First-principles data

| compound | space group | case | method | remark | total-energy difference E − E(ordered C2/c) [meV atom⁻¹] |
|---|---|---|---|---|---|
| Hf₂CrN₃ | C2/m | ordered variant in Immm | LDA | doubtful: it includes the strain energy of another functional's geometry | -16.61 |
| Li₂HfO₃ | C2/m | - | GGA-PBE | doubtful: it includes the strain energy of another functional's geometry | 25.74 |